Simulation summary

Calculations on CH3OH* → CH3* + OH* on the Rh(111) surface with 1.9 (Cp) nm⁻² preadsorbed (1.57 nm² cell) with rev-vdW-DF2 (remark: a lower path, on which other bonds change too, may exist) yield a C-O distance in the transition state (breaking bond) of 1.95 Å, a magnitude of the transition state's imaginary frequency (rigid slab) of 590 cm-1, a net Bader charge on the adsorbate in the transition state of -0.21 e and a zero-point correction to the forward barrier of -0.10 eV.
Calculations on the reaction CO* → C* + O* on Al-terminated γ-TiAl(110) precovered with 13.9 N per nm² (1.37 nm² cell) with rev-vdW-DF2 (remark: the layer has a lower arrangement that the search missed; the saddle has no imaginary mode on a rigid slab; the surface itself rearranges; the layer rearranges into a lower form than its reference; may include a further rebuilding of the surface) yield a C-O distance in the transition state (breaking bond) of 1.66 Å and a zero-point correction to the forward barrier of -0.03 eV.
With rev-vdW-DF2, we obtain for the reaction CH3CCHC(CH3)O* → CH3CCHCCH3* + O* on Al/Cu-terminated θ-CuAl2(101) (remark: the surface itself rearranges) a C-O distance in the transition state (breaking bond) of 2.14 Å, a magnitude of the transition state's imaginary frequency (rigid slab) of 183 cm-1, a net Bader charge on the adsorbate in the transition state of -2.16 e and a zero-point correction to the forward barrier of -0.06 eV.
With rev-vdW-DF2, we obtain for HCHO* dissociation to CH2* + O* on CH2CHCHCH2/Mo(110) with 1.8 CH2CHCHCH2 species/nm² (1.12 nm² cell) (remark: the layer has a lower arrangement that the search missed) a C-O distance in the transition state (breaking bond) of 1.90 Å, a magnitude of the transition state's imaginary frequency (rigid slab) of 514 cm-1, a net Bader charge on the adsorbate in the transition state of -1.30 e and a zero-point correction to the forward barrier of -0.07 eV.
With rev-vdW-DF2, we obtain for the decomposition of adsorbed HCO to adsorbed CH and adsorbed O on silicon-terminated Mo3Si(110) with 17.7 preadsorbed silicon atoms per square nanometer (1.35 nm² cell) (remark: the surface itself rearranges; the search may have missed a lower arrangement of the layer) a C-O distance in the transition state (breaking bond) of 1.74 Å, a magnitude of the transition state's imaginary frequency (rigid slab) of 433 cm-1, a net Bader charge on the adsorbate in the transition state of -2.35 e and a zero-point correction to the forward barrier of -0.05 eV.
With rev-vdW-DF2, we obtain for the reaction HCHO* → CH2* + O* on Ru(0001) precovered with 5.9 CH3 per nm² (1.02 nm² cell) a C-O distance in the transition state (breaking bond) of 2.02 Å, a magnitude of the transition state's imaginary frequency (rigid slab) of 446 cm-1, a net Bader charge on the adsorbate in the transition state of -0.90 e and a zero-point correction to the forward barrier of -0.09 eV.